Computed values

hexagonal YAuO₂(101̄0) surface (space group P6₃/mmc, No. 194) (6.1 Å film) was studied in r2SCAN, where its ⟨dNN⟩ equals 2.052 Å, its extent of the slab's atomic coordinates along the surface normal equals 4.993 Å and its shortest interatomic distance equals 2.011 Å.

Within PBEsol, trigonal RhPd(0001) surface (space group P3̄m1, No. 164) (8.9 Å film) is found to have a calculated energy band gap of 0.00 eV.

Au(Ni) in hexagonal ScNi₂Al₃ (space group P6₃/mmc, No. 194) (1 in 16) was studied in PBEsol+DMFT, where its maximum long-time d-shell magnetic moment in the paramagnetic phase equals 0.037 Bohr magnetons and its largest unscreened (instantaneous) d-shell local moment equals 0.951 Bohr magnetons.

orthorhombic La₂AlSi(010) surface (space group Amm2, No. 38) (9.0 Å film) was studied in r2SCAN+SOC, where its surface energy γ equals 1.16 J m-2.

Within LDA, Sb(Se) in cubic Na₃PSe₄ (space group I4̄3m, No. 217) (1 in 16) is found to have a total spin magnetic moment of the cell of 1 Bohr magnetons and a largest local spin magnetic moment μ_spin of 0.247 Bohr magnetons.

monoclinic Y₂LuScO₆(010) surface (space group P2₁/c, No. 14) (10.9 Å film) was studied in r2SCAN+D3(BJ)-ATM, where its IP equals 5.59 eV.

Ga(As) in hexagonal Ba₃Ca₃As₂P₄ (space group P6̄2m, No. 189) (1 in 6) was studied in MACE-MPA-0 (machine-learned potential), where its ΔE_sub equals 1.71 eV.

Within PBEsol, monoclinic Y₆Ga₆SeS₂ (space group C2/m, No. 12) is found to have a D(E) averaged from about 0.4 eV below to about 0.4 eV above EF of 0.244 states/eV per atom and a mixing enthalpy with respect to R3̄m Y₂Ga₂Se and R3̄m Y₂Ga₂S of 2.511 meV per atom.

Within r2SCAN+D3(BJ)-ATM, neutral Asᵢ in trigonal ZrPdAs (space group P31m, No. 157) (27-atom cell, from the pure elements) is found to have an E_form of 3.01 eV.

Within PBEsol, GaAl3As2Sb2 (space group Pm) (remark: doubtful) is found to have a static dielectric constant of 14.1.

MgCrO3 (space group R-3) was studied in r2SCAN, where its magnetization M equals 0.40 μB per atom.

A neutral B-on-Se antisite (5-fold site) in Hf3BSe3 (space group P21/m) (28-atom cell) was studied in LDA (remark: doubtful: the average over energy may be far from the value at the Fermi level itself, and can even change the other way), where its D(E) averaged from about 0.4 eV below to about 0.4 eV above EF equals 0.267 states/eV per atom.